| formula | symmetry | system | method | remark | defect relaxation volume [Å³] |
|---|---|---|---|---|---|
| Al | No. 225 | interstitial iodine atom (I_i), most stable site, I takes a site of Al and pushes that atom out, I next to 13 Al, host Al displaced off the lattice sites | r2SCAN | rough, from a coarse k-mesh | 45.6 |